Calculated properties

compound & space group & system & method & remark & result \\
\hline
GaAl3P4 & No. 215 & point defect Sn_P, an ordered alloy & r²SCAN & this charge state isn't settled & Bader charge of the Sn atom in charge state +2 -0.52 e \\
clean (110) face of GaSb & - & reaction Sn (adatom) + Ga (top layer) → Sn (top layer) + Ga (adatom) (incorporation of an adatom), 1.58 nm² cell & r²SCAN+rVV10 & - & q_Bader(Sn adatom) 0.29 e; q_Bader(Sn, top layer) 0.17 e \\